Calculations on skippenite (Bi2Se2Te) (R-3m, rhombohedral) (+2.4% [0001] uniaxial strain) with rev-vdW-DF2 (remark: doubtful: two programs disagree under rev-vdW-DF2) yield a hole effective mass (harmonic mean over directions) of 0.234 m0.
Calculations on MnIrCoAl (P4/nmm, tetragonal) with r2SCAN yield a cell volume per atom of 13 Å³ per atom.
With AM05, we obtain for SrPdP6 (C2/m) a heat of formation of -0.4 eV/atom.
With SCAN, we obtain for W4BC (P2/c, monoclinic) a density of states within about 0.4 eV of the Fermi energy of 0.418 states/eV per atom.